crystal & symmetry & case & functional & remark & result \\
\hline
α-cristobalite SiO2(101) surface with a single-silanol density of 4.9 nm⁻² & - & reaction O-Ni(acac)* + N2H4 → O-Ni(NHNH2)* + Hacac (co-reactant's ligand exchange; following O-H* + Ni(acac)2 → O-Ni(acac)* + Hacac; the grafted Ni is bonded to one O and one OH of the surface), 1.63 nm² cell & ωB97M-V//r2SCAN+rVV10 & not checked against measurements & adsorption energy before reaction (negative if bound) -0.99 eV; reaction energy (from the separated reactants to the separated products) 1.70 eV; reaction energy (from the separated reactants to the separated products, at the best site found) 1.32 eV; reaction energy (from the separated reactants to the adsorbed products, before desorption) 0.33 eV; desorption energy of the gaseous product 1.37 eV \\
ordered Mg0.75Cd0.25Te & P-43m & Mo substituting for Cd (MoCd), an ordered alloy & DD-RSH-CAM & - & highest stable charge 2 e; lowest stable charge -1 e \\
ZnF2(110) & - & ligand transfer F* + AlCl(CH3)2 → Cl* + AlF(CH3)2, which hands Cl to a top Zn atom (originally bonded to 5 F; already with 1 Cl in place of as many F), 1.65 nm² cell & ωB97M-V//r2SCAN+rVV10 & r2SCAN+rVV10 missed its lab check on barriers; a higher saddle may lie on the way; a lower path may exist; other bonds change too & activation barrier (from the start of the path) 0.35 eV; transition-state energy (relative to the separated reactants) -1.74 eV; reverse barrier (from the adsorbed products) 0.03 eV \\
HfO2 & Pca21 & Ta on Hf's site, charge -2, spin 1/2, about C1 symmetry, nucleus: Hf with 7 O at 2.04 to 2.24 Å, 3.38 Å from the atom with the most spin & DD-PBE0 on HSE06 geometries & hardly checked against measurements for such a metal; this charge is never the stable one; the electron may be partly the host's own; the isotropic part lacks core polarization & isotropic ¹⁷⁷Hf hyperfine coupling a 27.4 MHz; axial ¹⁷⁷Hf hyperfine coupling b (A∥ = a + 2b) -0.68 MHz \\
indium zinc oxide (amorphous, 2 In per 1 Zn) & - & O atom (bonded to 3 In and 1 Zn; 2.76 Å from the defect) at interstitial H (charge -1; as H on metal; nearest metals Zn at 1.8 Å, In at 1.9 Å, Zn at 2.3 Å, Zn at 2.9 Å and In at 3.5 Å) & LAK on r2SCAN geometries & such values missed their lab check; a learned potential made the glass; usually not the lowest form at this charge & quadrupole coupling C_Q of ¹⁷O -2.21 MHz \\
CH3OH(ads) → CH3O(ads) + H(ads) on Rh(211) at a CH2CHCH2 precoverage of 2.8 nm⁻² & - & 1.07 nm² cell & harmonic transition-state theory on optB88-vdW//rev-vdW-DF2 & the same calculation in rev-vdW-DF2 missed its lab check on clean surfaces' barriers; any barrier to entering the layer is left out & log10 of the reaction probability per collision from the gas (300 °C, if the layer doesn't block it) -3.1 \\
slab of Pca2_1 Hf0.5Zr0.5O2(001) in contact on both sides with the Si face of short-circuited CoSi2(001) electrodes & - & 8 cation planes thick, ordered alloy, fluorite-type CoSi2 strained to fit the film, abrupt single-domain model, polarization counted from cubic fluorite, with 1/2 O added and 1/2 H added for each outermost cation at its top interface, at the bottom electrode & PBEsol on r2SCAN+rVV10 geometries & the same calculation in r2SCAN+rVV10 missed its lab check; the electrode is strained by up to 5.1%; an electrode reconstructed; electrons in the film probably pin an interface's barrier; includes any change in the interface's bonding & change in the electron barrier on polarization switching (pointing away from the electrode minus toward it) -0.21 eV \\
H-terminated Si0.5Ge0.5(100)-(2×1) with one H per dimer atom & - & etch step (*Ge)(*Si)GeF2 + HF(g) → (*Si)GeF3 + *GeH (HF breaking the Ge-Ge back bond; once the site has reacted with 1 HF), at the Ge that starts bonded to F at 1.75, F at 1.77, Si at 2.39 and Ge at 2.43 Å, whose 2.43 Å bond breaks, 1.22 nm² cell & r2SCAN+rVV10 & one random arrangement of the alloy & length of the new Ge-F bond in the product 1.75 Å; length of the new Ge-H bond in the product 1.54 Å \\
abstraction YCl3(g) + CH3(g) → YCl2(g) + CH3Cl(g) & - & - & PBE0-D3(BJ)//ωB97X-D3(BJ) & the same calculation in ωB97M-V missed its lab check on activation energies; the saddle lies below the separated products & activation enthalpy at 298 K (from separated reactants, doublet path) 111.1 kJ/mol \\
the aqueous oxidation of the Si-H bond of SiH2(SiH3)-H (a cluster model of silicon) by peracetic acid & - & 3 further explicit waters, etchant at 1 mol/L, one-step oxidation & PBE0-D3(BJ)/SMD//B3LYP-D4 & this method missed its lab check & Gibbs energy barrier at 25 °C (largest rise from the reactants or any minimum reached first) 123.3 kJ/mol; log10 of the Eyring rate per bond in s⁻¹ (25 °C, 1 mol/L of etchant) -8.8 \\
ZrSi2 & Cmcm & Rh diffusion via vacancies, on Si's site, paired with a vacancy of Si, axes c < a < b & r2SCAN & this method missed its lab check & activation energy of diffusion at a fixed vacancy concentration 1.74 eV \\
transition state in the aqueous cleavage of the Zr-N bond of Zr(OH)3-NH2 (a cluster model of the oxidised surface of a nitride of Zr) by acid hydrolysis with H3O⁺ & - & 3 further explicit waters, etchant at 1 mol/L, hydrolysis; at this point: Zr-N breaks and H transfer & ωB97M-V/SMD//B3LYP-D4 & - & Zr-N Wiberg bond order (bond to the leaving group) 0.12; intrinsic atomic orbital charge on the central Zr 1.73 e; intrinsic atomic orbital charge on the leaving N -0.84 e \\
(10-10) face of AlN whose topmost Al atoms each carry one OH and whose topmost N atoms each carry one H & - & gain peak (mostly the O-H stretch of weakly hydrogen-bonded OH bonded to Al) in the infrared difference spectrum (after less before, reacting groups only, field normal to the surface, 20 cm-1 line width) of the step O-H* + Hf(NMe2)4 → O-Hf(NMe2)3* + HNMe2, 0.9 nm² cell & r2SCAN+rVV10 & not checked against measurements; noisy force constants; the product may have lower forms & infrared intensity gained (per cell, as that of one line of the same height) 33 km/mol \\
ZB InP & - & In on the P site (InP), net spin 1 μB at charge -1 and 0 μB at charge -2 & DD-r2SCAN & from an extrapolated curve; such barriers missed their lab check, and real ones can be far lower & classical capture barrier from the configuration-coordinate curves (hole capture at charge -2) 2.28 eV \\
VSi2 & P6222 & F bound to the Si vacancy, F next to 2 V and 4 Si & RPBE on rescaled r2SCAN geometries & not checked against measurements & binding energy of interstitial F to the vacancy (positive if they attract, without zero-point energy) 2.95 eV; binding energy of interstitial F to the vacancy (positive if they attract, with zero-point energy from r2SCAN) 2.97 eV \\
anatase TiO2 supercell of 16 formula units with 1 Y and 1 V substituting for Ti & - & lowest arrangement found, stress-free, space group P1, the ideal anatase cell's axes a ≤ b & PBEsol & the same calculation in r2SCAN+rVV10 missed its lab check; the cell is polar, so this may be a frozen ferroelectric's response & soft-mode frequency along a 247 cm-1; soft-mode frequency along b 239 cm-1; soft-mode frequency along c 303 cm-1; soft-mode share of the ionic permittivity along a 0.22; soft-mode share of the ionic permittivity along b 0.42; soft-mode share of the ionic permittivity along c 0.16 \\
uncovered (111) face of aluminum & - & surface Al atom (bonded to 6 Al, and to Cl of the adsorbate; 0.4 Å above the adsorbate-free surface's top heavy atom) beside reacted Si2Cl6 (split into Cl5Si2 (on Al) and Cl (on Al)), coverage 0.91 per nm² & RPBE ΔSCF on r2SCAN+rVV10 geometries & its lab check passed, but had no case like this; other products may be lower & core-level Al 2p3/2 binding energy (from the Fermi level, calibrated to one measured line) 73.04 eV; core-level Al 2p3/2 binding-energy shift (relative to the substrate's own line) 0.40 eV \\
monoclinic ZrO2 & P21/c & Ir on Zr's site, net spin 1 μB at charge -4 and 0 μB at charge -5 & HISS & it has rearranged away from the named sites; one charge is never the lowest (negative U) & mass-weighted displacement ΔQ between the charge states (-4/-5) 3.31 amu^½ Å; largest displacement of an atom between the charge states (-4/-5) 0.16 Å \\
rutile TiO2 with 2 Ti replaced by Sc and 1 oxygen vacancy in a supercell of 8 formula units & - & lowest arrangement found, (110) film clamped to the lattice of MoO2, space group Cm, the ideal rutile cell's axes a ≤ b & PBEsol & not checked against measurements; for one orientation of the dopants; the film keeps a shear from its dopants' order & lattice constant a 5.022 Å; lattice constant b 5.032 Å; lattice constant c 2.775 Å \\
reaction Al(iPr-amd)I2* → Al(iPr-amd)I* + I* on Al/Cu-terminated η2-CuAl(001) (axes b < c < a) & - & iPr-amd: N,N'-diisopropylacetamidinate & harmonic transition-state theory on rev-vdW-DF2 & this method missed its lab check on barriers; no saddle, as the path falls straight to the products & log10 of the forward rate constant in s⁻¹ (200 °C) 12.5; log10 of the forward rate constant in s⁻¹ (300 °C) 12.5; log10 of the forward rate constant in s⁻¹ (400 °C) 12.5; log10 of the backward rate constant in s⁻¹ (300 °C, per site at unit coverages) 9.2; log10 of the reaction probability per collision from the gas (300 °C) 0.0 \\
dissociation of adsorbed Si2H6 into 2 adsorbed SiH3 on Mo(110) at a Cp precoverage of 2.3 nm⁻² & - & 1.75 nm² cell & optB88-vdW//rev-vdW-DF2 & the same calculation in rev-vdW-DF2 missed its lab check on clean surfaces' barriers; the path may rise further; only an estimate, as no saddle converged & reverse activation barrier from the separately adsorbed products 3.86 eV \\
ordered Hf0.5Zr0.5O2 & P21 & Ag substituting for Hf (AgHf), an ordered alloy & G₀W₀@r2SCAN + r2SCAN relaxation energies & less sure for a partly filled d or f shell; the host's gap may be too narrow; a doubtful quasiparticle; not converged with the cell's size; not checked against measurements & transition level above valence band (+1/0) 0.65 eV \\
GaN (10-10) (clean, 1 Mg in nearest like top-layer site not bonded to reaction site) & - & reaction NH3(g) → NH2* + H* (dissociative adsorption; NH2 goes to the Ga atom and H to the N atom) at two bonded surface atoms (bare Ga and bare N), 1.32 nm² cell & transition-state theory on RPBE//r2SCAN+rVV10 & r2SCAN+rVV10 missed its lab check on barriers & log10 of the rate of crossing the barrier in s⁻¹ (from the gas at 1 Torr, per free site, 1100 °C) 3.1 \\
cubic BAs & F-43m & Ge substituting for B (GeB), net spin 0 μB at charge +1 and 1 μB at charge 0 & HSE06 & such barriers missed their lab check, and real ones can be far lower & classical capture barrier from the configuration-coordinate curves (electron capture at charge +1) 0.00 eV; Marcus capture barrier (electron capture at charge +1) 0.00 eV \\